crystal	space group	system	theory	remark	formation energy [eV]
spinel cadmium indate	-	Zn_i[0] center, 28-atom supercell, elemental reference states	hybrid DFT (HSE06)	doubtful: it includes the strain energy of another functional's geometry	3.45
ordered In0.25Ga0.75Sb	#25	In_Ga[0] center (site 1 of 2), 32-atom supercell, elemental reference states	MACE-MPA-0 (machine-learned potential)	-	0.14